We ran r2SCANh on ordered KCaAs₀.₇₅P₀.₂₅ (I4mm, No. 107) (remark: doubtful: it includes the strain energy of another functional's geometry) and found that its mixing energy relative to KCaAs and KCaP in the P4/nmm structure is 0.639 meV/atom. When ordered KCaAs₀.₅P₀.₅ (P4mm, No. 99) is calculated with PBEsol+D3(BJ) (remark: doubtful: it includes the strain energy of another functional's geometry), the mixing energy relative to KCaAs and KCaP in the P4/nmm structure is 1.302 meV/atom. When K4Ca4AsP3 (I4mm) is calculated with HSE06 hybrid DFT, the mixing energy relative to KCaAs and KCaP in the P4/nmm structure is 0.789 meV/atom.